Calculated properties

With transition-state theory on r2SCAN+rVV10, we obtain for the etch step CH3F(g) → CH3 (on 1 Zr) + F (on 1 Zr) (CH3F breaking its C-F bond) on clean ZrN(100) surface (1.36 nm² cell) (remark: not checked against measurements) a common logarithm of the reaction frequency per free site in s⁻¹ at 250 °C, gas supplied at 1 Torr of 4.5, a common logarithm of the reaction frequency per free site in s⁻¹ at 600 °C, gas supplied at 1 Torr of 4.3, a log10 of the kinetic constant in s⁻¹ for the adsorbed molecule passing over the barrier at 25 °C of 7.2, a log10 of the kinetic constant in s⁻¹ for the adsorbed molecule passing over the barrier at 250 °C of 9.8 and a log10 of the kinetic constant in s⁻¹ for the adsorbed molecule passing over the barrier at 600 °C of 11.3. With transition-state theory on HSE06-D3(BJ)//r2SCAN+rVV10 with a CCSD(T) cluster correction, we obtain for the etch step (*Si)(*SiH)2Si(OCH3) + H2O(g) → (*Si)(*SiH)Si(OCH3)(OH) + *SiH2 (H2O breaking the Si-Si chain bond) on slab of Si(110) whose top-layer atoms are each capped with one H (1.25 nm² cell) (remark: r2SCAN+rVV10 missed its lab check on barriers) a decadic logarithm of the barrier-crossing frequency per vacant site in s⁻¹ from the gas at 1 Torr and 25 °C of -34.2, a decadic logarithm of the barrier-crossing frequency per vacant site in s⁻¹ from the gas at 1 Torr and 250 °C of -18.6, a decadic logarithm of the barrier-crossing frequency per vacant site in s⁻¹ from the gas at 1 Torr and 600 °C of -10.1 and a log base 10 of the per-second reaction rate constant of the adsorbed species at 25 °C of -27.0. With transition-state theory on rev-vdW-DF2//r2SCAN+rVV10, we obtain for the etch step *Y + *OH + HBr(g) → *Y-Br + H2O(g) (HBr turning OH into H2O; once the site has reacted with 1 HBr) on clean (111) face of Y2O3 in the bixbyite structure (1.94 nm² cell) (remark: not checked against measurements) a decadic logarithm of the barrier-crossing frequency per vacant site in s⁻¹ from the gas at 1 Torr and 25 °C of -1.1, a decadic logarithm of the barrier-crossing frequency per vacant site in s⁻¹ from the gas at 1 Torr and 250 °C of 0.5, a decadic logarithm of the barrier-crossing frequency per vacant site in s⁻¹ from the gas at 1 Torr and 600 °C of 1.4, a log base 10 of the per-second reaction rate constant of the adsorbed species at 25 °C of 3.8, a log base 10 of the per-second reaction rate constant of the adsorbed species at 250 °C of 7.4 and a log base 10 of the per-second reaction rate constant of the adsorbed species at 600 °C of 9.3. With transition-state theory on r2SCAN+rVV10, we obtain for the reaction O-H* + Si2H6 → O-SiH3* + SiH4 (first ligand exchange) on OH-covered a-InGaZnO4 with 6.9 OH sites per nm² (1.16 nm² cell) (remark: this method missed its lab check on barriers; one patch of a glass that a learned potential made) a log10 of the number of barrier crossings per second per free site from the gas at 1 Torr and 100 °C of -5.9, a log10 of the number of barrier crossings per second per free site from the gas at 1 Torr and 200 °C of -4.4, a log10 of the number of barrier crossings per second per free site from the gas at 1 Torr and 300 °C of -3.4, a log10 of the number of barrier crossings per second per free site from the gas at 1 Torr and 400 °C of -2.7, a base-10 log of the elementary-step rate constant, in s⁻¹, from the adsorbed initial state at 100 °C of -1.6 and a base-10 log of the elementary-step rate constant, in s⁻¹, from the adsorbed initial state at 200 °C of 1.3. Calculations on the reaction H2S → SH* + H* (dissociative adsorption) on bare InAs(110) (1.57 nm² cell) with transition-state theory on r2SCAN+rVV10 (remark: this method missed its lab check on barriers) yield a log10 of the number of barrier crossings per second per free site from the gas at 1 Torr, 100 °C of 0.2, a log10 of the number of barrier crossings per second per free site from the gas at 1 Torr, 200 °C of 0.5, a log10 of the number of barrier crossings per second per free site from the gas at 1 Torr, 300 °C of 0.8, a log10 of the number of barrier crossings per second per free site from the gas at 1 Torr, 400 °C of 1.0, a log10[k(100 °C)/s⁻¹], starting from the adsorbed state of 0.8 and a log10[k(200 °C)/s⁻¹], starting from the adsorbed state of 3.2. Calculations on the reaction Ge-H* + AlCl3 → Ge-Cl* + AlHCl2 (ligand's swap with surface hydrogen) on Ge(100)-(2×1):H, one H per surface dimer atom (1.28 nm² cell) with transition-state theory on ωB97M-V//r2SCAN+rVV10 with a CCSD(T) cluster correction (remark: not checked against measurements; the products lie above the transition state) yield a log10 of the number of barrier crossings per second per free site from the gas at 1 Torr, 100 °C of -1.4, a log10 of the number of barrier crossings per second per free site from the gas at 1 Torr, 200 °C of -0.8, a log10 of the number of barrier crossings per second per free site from the gas at 1 Torr, 300 °C of -0.4, a log10 of the number of barrier crossings per second per free site from the gas at 1 Torr, 400 °C of -0.1, a log10[k(100 °C)/s⁻¹], starting from the adsorbed state of -1.1 and a log10[k(200 °C)/s⁻¹], starting from the adsorbed state of 1.8. With transition-state theory on HSE06-D3(BJ)//r2SCAN+rVV10, we obtain for the reaction Fe(CO)5 → Fe(CO)4* + CO (neutral ligand's displacement) on α-cristobalite SiO2(101) with single silanols (one OH per surface Si) at 4.9 per nm² (1.63 nm² cell) (remark: not checked against measurements) a log10 of the number of barrier crossings per second per free site from the gas at 1 Torr, 100 °C of -13.1, a log10 of the number of barrier crossings per second per free site from the gas at 1 Torr, 200 °C of -10.0, a log10 of the number of barrier crossings per second per free site from the gas at 1 Torr, 300 °C of -8.0, a log10 of the number of barrier crossings per second per free site from the gas at 1 Torr, 400 °C of -6.5, a log10[k(100 °C)/s⁻¹], starting from the adsorbed state of -8.2 and a log10[k(200 °C)/s⁻¹], starting from the adsorbed state of -3.6. Calculations on the reaction NH3(g) + H* → NH2* + H2(g) (exchange with a surface group; the two bonds swap partners) at a surface Si atom on 4H-SiC(11-20) with an adlayer of H (1.07 nm² cell) with transition-state theory on HSE06-D3(BJ)//r2SCAN+rVV10 with a CCSD(T) cluster correction (remark: not checked against measurements) yield a log10 of the number of barrier crossings per second per free site from the gas at 1 Torr and 1100 °C of -5.2, a log10 of the number of barrier crossings per second per free site from the gas at 1 Torr and 1350 °C of -3.9 and a log10 of the number of barrier crossings per second per free site from the gas at 1 Torr and 1600 °C of -2.8. With transition-state theory on ωB97M-V//r2SCAN+rVV10, we obtain for the ligand transfer O* + CF4 → O-CF3* + F*, which hands F to a top Al atom (originally bonded to 3 O) on amorphous Al2O3 at zero adsorbate coverage (1.11 nm² cell) (remark: not checked against measurements; one patch of a glass that a learned potential made) a common logarithm of the reaction frequency per free site in s⁻¹ at 150 °C, gas supplied at 1 Torr of -16.4, a common logarithm of the reaction frequency per free site in s⁻¹ at 250 °C, gas supplied at 1 Torr of -12.8, a common logarithm of the reaction frequency per free site in s⁻¹ at 350 °C, gas supplied at 1 Torr of -10.4, a log10 of the kinetic constant in s⁻¹ for the adsorbed molecule passing over the barrier at 150 °C of -9.0, a log10 of the kinetic constant in s⁻¹ for the adsorbed molecule passing over the barrier at 250 °C of -4.9 and a log10 of the kinetic constant in s⁻¹ for the adsorbed molecule passing over the barrier at 350 °C of -2.2. With transition-state theory on ωB97M-V//r2SCAN+rVV10, we obtain for the etch step *Ga + *OH + HBr(g) → *Ga-Br + H2O(g) (HBr turning OH into H2O) on OH/H2O-terminated GaN(0001) (3:1 ratio, one ligand on every top Ga) (1.05 nm² cell) (remark: not checked against measurements; a higher saddle may lie on the way; other bonds change too; the polar slab has an unscreened field; the saddle covers only a later part of the step; the saddle may be that of another motion; the surface is metastable, as it has a lower form) a common logarithm of the reaction frequency per free site in s⁻¹ at 250 °C, gas supplied at 1 Torr of 4.7, a common logarithm of the reaction frequency per free site in s⁻¹ at 600 °C, gas supplied at 1 Torr of 3.3, a log10 k_forward (s⁻¹) from the initial state, 25 °C of 8.9, a log10 k_forward (s⁻¹) from the initial state, 250 °C of 10.3 and a log10 k_forward (s⁻¹) from the initial state, 600 °C of 11.0. Calculations on the etch step (*N)2(*NH)Si(NH2) + HF(g) → (*N)(*NH)SiF(NH2) + *NH (HF breaking the Si-N back bond (to *N)) on a-Si3N4 with 4.3 NH2/nm² and 4.3 NH/nm² (at the Si that starts bonded to N at 1.71, N at 1.71, N at 1.81 and N at 1.85 Å, whose 1.85 Å bond breaks, 1.16 nm² cell) with transition-state theory on r2SCAN+rVV10 (remark: this method missed its lab check on barriers; a higher saddle may lie on the way; its edge-sharing tetrahedra may be unusually reactive; one patch of a glass that a learned potential made; one site of one small amorphous model; the surface is metastable, as it has a lower form) yield a decadic logarithm of the barrier-crossing frequency per vacant site in s⁻¹ from the gas at 1 Torr and 250 °C of -1.1, a decadic logarithm of the barrier-crossing frequency per vacant site in s⁻¹ from the gas at 1 Torr and 600 °C of 0.5, a log base 10 of the per-second reaction rate constant of the adsorbed species at 25 °C of -9.2, a log base 10 of the per-second reaction rate constant of the adsorbed species at 250 °C of 0.3 and a log base 10 of the per-second reaction rate constant of the adsorbed species at 600 °C of 5.4. With transition-state theory on r2SCAN+rVV10, we obtain for the reaction OH* + NH3 → NH2* + H2O (surface group's replacement) on hydroxylated rutile SnO2(110) (4.7 terminal OH nm⁻², 4.7 bridging OH nm⁻²) (1.29 nm² cell) (remark: not checked against measurements; sensitive to the slab's thickness) a log10 of the number of barrier crossings per second per free site from the gas at 1 Torr, 100 °C of -21.0, a log10 of the number of barrier crossings per second per free site from the gas at 1 Torr, 200 °C of -16.2, a log10 of the number of barrier crossings per second per free site from the gas at 1 Torr, 300 °C of -13.0, a log10 of the number of barrier crossings per second per free site from the gas at 1 Torr, 400 °C of -10.8, a log10[k(100 °C)/s⁻¹], starting from the adsorbed state of -17.5 and a log10[k(200 °C)/s⁻¹], starting from the adsorbed state of -11.2. With transition-state theory on ωB97M-V//r2SCAN+rVV10, we obtain for the etch step (*GeH)(*Si)2Si(OH) + HBr(g) → (*GeH)(*Si)SiBr(OH) + *SiH (HBr breaking the Si-Si back bond) on Si0.5Ge0.5(100): OH on each dimer Si, H on each dimer Ge, on alternate sides of the row (at a site where one Si atom starts bonded to O at 1.66, Si at 2.35, Si at 2.37, Ge at 2.47 Å, 1.22 nm² cell) (remark: r2SCAN+rVV10 missed its lab check on barriers; a lower path may exist; one random arrangement of the alloy; other bonds change too) a common logarithm of the reaction frequency per free site in s⁻¹ at 25 °C, gas supplied at 1 Torr of -14.9, a common logarithm of the reaction frequency per free site in s⁻¹ at 250 °C, gas supplied at 1 Torr of -7.3, a common logarithm of the reaction frequency per free site in s⁻¹ at 600 °C, gas supplied at 1 Torr of -3.2, a log10 of the kinetic constant in s⁻¹ for the adsorbed molecule passing over the barrier at 25 °C of -10.6, a log10 of the kinetic constant in s⁻¹ for the adsorbed molecule passing over the barrier at 250 °C of -0.6 and a log10 of the kinetic constant in s⁻¹ for the adsorbed molecule passing over the barrier at 600 °C of 4.7. Calculations on the reaction O-Sn(OMe)3* + H2O → O-Sn(OH)(OMe)2* + MeOH (co-reactant's ligand exchange; following O-H* + Sn(OMe)4 → O-Sn(OMe)3* + MeOH; the grafted Sn is bonded to two O and one OH of the surface) on OH-terminated β-Ga2O3(010) with 5.8 terminal OH/nm² plus 5.8 bridging OH/nm² (1.37 nm² cell) with transition-state theory on RPBE//r2SCAN+rVV10 (remark: r2SCAN+rVV10 missed its lab check on barriers) yield a log10 of the number of barrier crossings per second per free site from the gas at 1 Torr, 100 °C of -10.4, a log10 of the number of barrier crossings per second per free site from the gas at 1 Torr, 200 °C of -7.9, a log10 of the number of barrier crossings per second per free site from the gas at 1 Torr, 300 °C of -6.3, a log10 of the number of barrier crossings per second per free site from the gas at 1 Torr, 400 °C of -5.1, a log10[k(100 °C)/s⁻¹], starting from the adsorbed state of -2.2 and a log10[k(200 °C)/s⁻¹], starting from the adsorbed state of 0.8. Calculations on the reaction WF6 → WF5* + F* (dissociative adsorption) on GaAs(110) clean surface (1.35 nm² cell) with transition-state theory on r2SCAN+rVV10 (remark: this method missed its lab check on barriers) yield a log10 of the number of barrier crossings per second per free site from the gas at 1 Torr, 100 °C of -1.3, a log10 of the number of barrier crossings per second per free site from the gas at 1 Torr, 200 °C of -0.8, a log10 of the number of barrier crossings per second per free site from the gas at 1 Torr, 300 °C of -0.5, a log10 of the number of barrier crossings per second per free site from the gas at 1 Torr, 400 °C of -0.2, a log10[k(100 °C)/s⁻¹], starting from the adsorbed state of 4.2 and a log10[k(200 °C)/s⁻¹], starting from the adsorbed state of 6.0. Calculations on the reaction SiH3(g) + H* → SiH4(g) (abstraction by a radical) at a surface C atom on H-covered diamond(110) (1.07 nm² cell) with transition-state theory on HSE06-D3(BJ)//r2SCAN+rVV10 with a CCSD(T) cluster correction (remark: r2SCAN+rVV10 missed its lab check on barriers) yield a log10 of the number of barrier crossings per second per free site from the gas at 1 Torr, 700 °C of 1.9, a log10 of the number of barrier crossings per second per free site from the gas at 1 Torr, 900 °C of 2.4 and a log10 of the number of barrier crossings per second per free site from the gas at 1 Torr, 1100 °C of 2.8.